With DFT-PBEsol, we obtain for Ga substituting for Pb in Sn2PbSi [P21/m] (1 in 8) a substitution energy E_sub of -0.5 eV. Calculations on ordered PtS0.2SeTe0.8 [Cm] with r2SCAN+rVV10 yield a DOS within ~0.4 eV of EF of 0.253 states/eV per atom.